Simulation summary

Cs3HoSc2Te6 in C2/m, #12
functional: r2SCAN+rVV10
distance to the next valence band: 0.00 eV

Cr2Se3 in R-3m, #166
functional: r2SCAN+rVV10
mean spins with what they induce (Cr): 3 μB